Compound & Symmetry & System & Theory & Electron affinity (EA) [eV] \\
\hline
ordered Mg$_{0.25}$Cd$_{0.25}$Zn$_{0.5}$O & Cm & (010) face, 6.7 Å thick & PBE+D3(BJ) & 4.27 \\